First-principles data

- Mg₅TiAl₂ [No. 21]: r²SCAN energy of formation 0.02 eV/atom
- Ag2HgSiS2Se2 [Fmm2]: HSE06 energy of formation -0.39 eV/atom